Computed values

Compound & System & Method & Remark & log10(net TOF / s⁻¹) at 150 °C, without competing reactions & log10(net TOF / s⁻¹) at 250 °C, without competing reactions & log10(net TOF / s⁻¹) at 350 °C, without competing reactions \\
\hline
non-crystalline SiO2 with 4.1 surface OH groups per square nanometer & reaction O-H* + SiH2(NEt2)2 → O-SiH2(NEt2)* + HNEt2 (SiH2(NEt2)2 = bis(diethylamino)silane) at a full inhibitor layer of (dimethylamino)trimethylsilane (bound by SiMe3(NMe2) + H* → SiC3H9* + C2H7N; 2.8 per nm²), less one molecule per cell,, 1.45 nm² cell, gas at 10 Pa & transition-state theory on optB88-vdW//r²SCAN+rVV10 & not checked against measurements; one patch of a glass that a learned potential made; the slab has a lower form; with estimated vibrations & 0.8 & 0.0 & -0.6 \\